Simulation summary

## CaMgZr2N4 [R-3m]
PBEsol results
V/N: 12.1 Å³ per atom

## Rb3OBr [Pm-3m]
DD-r2SCANH with spin-orbit coupling results
calculated E$_{gap}$: 3.30 eV

## LuTeCl [Pmmn]
HSE06 results
calculated lowest direct bandgap: 2.07 eV

## Ca$_8$Si$_{19}$O$_{40}$F$_{12}$ [P1]
r2SCAN, of the electrons alone, at long wavelengths results
index of refraction: 1.512
birefringence: 0.010

## CsGaI$_4$ [I-4]
PBEsol results
pressure coefficient of the mean refractive index: 191.28 10⁻³ per GPa
largest longitudinal-mode acousto-optic figure of merit: 857.93 10⁻¹⁵ s³/kg
maximum Brillouin figure of merit n⁷p²/(ρv): 1841.6 10⁻⁹ m² s/kg

## BaAc3Au4 [Pm]
r2SCAN+rVV10 results
ħω_p (largest principal component): 3.13 eV
ħω_p,max − ħω_p,min: 0.27 eV

## TaSe$_2$Br$_2$ [C2/m], start: r²SCAN
G₀W₀@r2SCAN results
min. E$_g$^dir (G0W0, r2SCAN start): 1.83 eV
direct QP gap minus fundamental QP gap (G_0W_0 from r2SCAN): 0.10 eV

## Hf2PdGe2 [I4/mmm], element: Ge
PBEsol, harmonic results
lowest zone-centre optic phonon wavenumber calculated with PBEsol (negative when imaginary): 69 cm-1
GGA-PBEsol frequency of the top Gamma-point phonon excluding the LO shift: 276 cm-1
PBEsol frequency of the softest cell-doubling mode (negative values denote imaginary modes): 27 cm-1
largest imaginary phonon frequency from PBEsol (shown as negative, 0 if none): 0 cm-1
maximum phonon frequency (PBEsol): 306 cm-1
PBEsol mean phonon frequency ⟨ω⟩: 129 cm-1

## ThMg$_2$ [P6$_3$/mmc]
r2SCAN, from the optical spectrum results
plasma frequency of the conduction electrons: 3.10 eV

## AcSbTe [P4/nmm]
r2SCAN+rVV10 results
V/N: 33.8 Å³ per atom

## Cs$_2$HBr$_3$Cl$_2$ [C2/m]
r²SCAN results
V/N: 35.3 Å³ per atom

## Li$_5$TiP$_3$ [C2/m]
r2SCAN+rVV10 results
V/N: 16.9 Å³ per atom